Computed values

Formula, System, Method, Remark, Energy of the reaction-path starting point relative to the neutral site and H2S at infinite separation [eV], "E_TS − E(site⁰) − E(H2S, gas) [eV]", Energy of the final state with respect to the neutral site plus free H2S [eV]
near-interfacial oxygen vacancy in the Si4O5N2/Si(001) system, "0.3 Å into the amorphous Si4O5N2 from interface 1, total charge 0, reaction: Si-Si + H2S → Si-SH + H-Si", DFT-HSE06, one path at one site in one model; not checked against measurements, 0.16, 2.41, 0.09